First-principles data

Task: estimate the r²SCAN result for dilute-limit Ba incorporation in ZrCuSiAs (P4/nmm) (remark: it replaces Zr).
Answer: heat of solution at saturation 4.00 eV and change of volume 22.4 Å³ per solute atom

Q: What does r²SCAN+rVV10 give for dilute-limit Co incorporation in cubic CaAuBi (remark: it replaces Au)?
A: The heat of solution at saturation is 1.19 eV, the change of volume is -7.4 Å³ per solute atom and the solute moment is 1.8 μB.

Q: What does r²SCAN give for dilute-limit Ge incorporation in titanium trialuminide (TiAl₃) (I4/mmm) (remark: it replaces Al)?
A: The heat of solution at saturation is -0.06 eV and the change of volume is -0.7 Å³ per solute atom.

Task: estimate the r²SCAN result for dilute-limit As incorporation in zirconium digermanide (ZrGe₂) (Cmcm) (remark: it replaces Ge).
Answer: heat of solution at saturation 0.73 eV and change of volume 1.9 Å³ per solute atom

Task: estimate the r²SCAN+rVV10 result for dilute-limit Zn incorporation in Bi₈Se₉ (R3̄m) (remark: it replaces Bi).
Answer: heat of solution at saturation 0.51 eV and change of volume -12.6 Å³ per solute atom

Q: What does r²SCAN+rVV10 give for dilute-limit Hf incorporation in hexagonal Sb₂Te (P3̄m1) (remark: it replaces Sb)?
A: The heat of solution at saturation is 1.03 eV and the change of volume is -2.5 Å³ per solute atom.

Task: estimate the r²SCAN result for a dilute Fe solute in C54 TiSi2 (Fddd) (remark: it replaces Ti).
Answer: heat of solution at saturation 1.21 eV, change of volume -6.2 Å³ per solute atom and solute moment 2.2 μB

Task: estimate the r²SCAN result for dilute-limit Mn incorporation in Fe₇Al (I4/mmm) (remark: it replaces Fe).
Answer: heat of solution at saturation 0.27 eV, change of volume 1.7 Å³ per solute atom and solute moment 3.2 μB

Q: What does r²SCAN give for dilute-limit V incorporation in Ga₂Ti₇O₆ (C2/m) (remark: it replaces Ti)?
A: The heat of solution at saturation is 0.24 eV, the change of volume is -0.5 Å³ per solute atom and the solute moment is 1.6 μB.

Task: estimate the r²SCAN result for dilute-limit As incorporation in HfMn₆Ge₆ (P6/mmm) (remark: it replaces Ge).
Answer: heat of solution at saturation 0.56 eV, change of volume 1.5 Å³ per solute atom and solute moment 0.1 μB

Q: What does r²SCAN give for dilute-limit Mg incorporation in tetragonal pentamolybdenum trisilicide (remark: it replaces Mo)?
A: The heat of solution at saturation is 0.66 eV and the change of volume is 2.3 Å³ per solute atom.

Task: estimate the r²SCAN result for a dilute Al solute in BiTi8O7 (Cmmm) (remark: it replaces Bi).
Answer: heat of solution at saturation -0.40 eV and change of volume -7.3 Å³ per solute atom

Q: What does r²SCAN give for dilute-limit Ag incorporation in L12 Ni₃Pt (remark: it replaces Pt)?
A: The heat of solution at saturation is 0.83 eV and the change of volume is 1.8 Å³ per solute atom.

Q: What does r²SCAN give for dilute-limit Nb incorporation in Cu₃Sn (P6₃/mmc) (remark: it replaces Cu)?
A: The heat of solution at saturation is 1.18 eV and the change of volume is 9.3 Å³ per solute atom.

Q: What does r²SCAN give for dilute-limit P incorporation in ordered NiGe₀.₇₅Si₀.₂₅ (P2₁/m) (remark: it replaces Si)?
A: The heat of solution at saturation is 0.07 eV and the change of volume is 0.0 Å³ per solute atom.

Q: What does r²SCAN give for a dilute P solute in WC-type NbN (P-6m2) (remark: it replaces N)?
A: The heat of solution at saturation is 2.52 eV and the change of volume is 10.5 Å³ per solute atom.